optB88-vdW predicts that Mo3V [Fm-3m] (at 5 GPa) has a density of states within about 0.2 eV of the Fermi energy of 0.567 states/eV per atom, an average v_F of 6.410 10⁵ m/s, a G_VRH of 107.8 GPa, a Hill Young's modulus E_H of 284.8 GPa, a C11 of 464.1 GPa and a C12 of 166.1 GPa.
DFT-LDA gives Ni3Mg2Si Laves phase (-3% uniaxial strain along [0001]) a density of states within about 0.2 eV of the Fermi energy of 0.347 states/eV per atom.
SG4 predicts that Ga6RuBa [P4/mmm] has a density of states within about 0.2 eV of the Fermi energy of 0.433 states/eV per atom.
DFT (PBEsol) predicts that ReGe [P2_13] has a density of states within about 0.2 eV of the Fermi energy of 0.711 states/eV per atom.
OFR2 gives NbHfCdC [P2/m] a density of states within about 0.2 eV of the Fermi energy of 0.533 states/eV per atom.
TM predicts that CuPdCo4 [P-6] (+1.6% uniaxial strain along [11-20]) has a density of states within about 0.2 eV of the Fermi energy of 0.845 states/eV per atom, a spin polarization near the Fermi level of -66.75 % and a maximum local spin moment of 1.823 Bohr magnetons.
HSE06 hybrid DFT gives NbBaP2 [R-3m] a density of states within about 0.2 eV of the Fermi energy of 0.525 states/eV per atom and an average v_F of 4.410 10⁵ m/s.
DFT (PBEsol) predicts that InPd3 [Pm-3m] (+3.6% biaxial strain in the (110) plane) has a density of states within about 0.2 eV of the Fermi energy of 0.813 states/eV per atom, an average v_F of 3.527 10⁵ m/s, a total energy per atom referenced to zero strain of 28.65 meV per atom and an average in-plane stress (tensile positive) of 8.160 GPa.
DFT (PBEsol) predicts that Fe2CuInTe4 [I-42m] has a density of states within about 0.2 eV of the Fermi energy of 0.903 states/eV per atom and a maximum local spin moment of 2.701 Bohr magnetons.
r2SCAN meta-GGA predicts that Ag3Hf [P4/nmm] has a density of states within about 0.2 eV of the Fermi energy of 0.407 states/eV per atom.
LAK gives Co4Al2Si3Ge [Cm] a density of states within about 0.2 eV of the Fermi energy of 0.301 states/eV per atom.
MVS predicts that SnCoMg2 [P6_3/mmc] has a density of states within about 0.2 eV of the Fermi energy of 0.528 states/eV per atom.